Simulation summary

β-ZrF4(100) bearing one additional ZrF4 unit, reaction Zr* + 4 F* + 2 CH4(g) → ZrF2(CH3)2(g) + 2 HF(g) at the added Zr atom (originally bonded to 6 F), 1.54 nm² cell; ωB97M-V//r²SCAN+rVV10 (remark: r2SCAN+rVV10 missed its lab check on which materials etch); overall reaction energy per removed atom: 6.81 eV
fluorinated α-Al2O3(0001) with 10.2 F/nm², reaction Al* + 3 F* + NH3(g) → Al vacancy + AlF3(NH3)(g) at a top Al atom (originally bonded to 3 F and 3 O), in a rebuilt form of the surface, 1.37 nm² cell; RPBE//r²SCAN+rVV10 (remark: not checked against measurements; the starting site has a lower form; the surface has many rebuilt forms, and lower ones may exist); overall reaction energy per removed atom: 1.35 eV
amorphous AlF3, reaction Al* + 3 F* + 2 SiH4(g) → Al vacancy + AlH2F(g) + 2 SiH3F(g) at a top Al atom (originally bonded to 5 F), 1.39 nm² cell; rev-vdW-DF2//r²SCAN+rVV10 (remark: r2SCAN+rVV10 missed its lab check on which materials etch; one site of one small amorphous model); overall reaction energy per removed atom: 4.77 eV
(0001) LaF3 surface, reaction La* + 3 F* + HCOOH(g) → La vacancy + LaF2(HCOO)(g) + HF(g) at a top La atom (originally bonded to 9 F), 1.33 nm² cell; HSE06-D3(BJ)//r²SCAN+rVV10 (remark: r2SCAN+rVV10 missed its lab check on which materials etch); overall reaction energy per removed atom: 5.66 eV
(-111) face of β-ZrF4, reaction Zr* + 4 F* + CH3OH(g) → Zr vacancy + ZrF3(OCH3)(g) + HF(g) at a top Zr atom (originally bonded to 6 F), 1.80 nm² cell; RPBE//r²SCAN+rVV10 (remark: r2SCAN+rVV10 missed its lab check on which materials etch); overall reaction energy per removed atom: 0.94 eV